First-principles data

formula, symmetry, case, method, remark, result
CrPt2Au, P4/mmm, -, r2SCAN + SOC, -, magnetocrystalline anisotropy constant -6.02 MJ/m³; magnetic anisotropy energy (MAE) -2.3 meV per magnetic atom
CaAu2Zn2Ga, P-3m1, Mössbauer hyperfine parameters of 197Au, r2SCAN, -, nuclear quadrupole splitting of Au 1.77 mm/s; Vzz(Au) 16.7 ×10²¹ V/m²; Au quadrupolar asymmetry parameter ηQ 0.00
Zr3GeO8, I-42m, "Zr on Ge's site, in the growth that favours it most", r2SCAN with HSE06 band edges, further charges may be stable, energy of defect formation with the Fermi level at the gap centre 0.75 eV
BaNiF6, R-3m, holes, HSE06 + SOC, -, maximum power factor divided by relaxation time at 300 K 8.5 ×10¹⁰ W/(m K² s); maximum power factor divided by relaxation time at 600 K 16 ×10¹⁰ W/(m K² s); maximum power factor divided by relaxation time at 900 K 19 ×10¹⁰ W/(m K² s)